Computed values

Formula & Space group & Theory & Density of states within about 0.2 eV of the Fermi level [states/eV per atom] \\
\hline
ZnSiP2 & P4/mmm & r²SCAN & 0.383 \\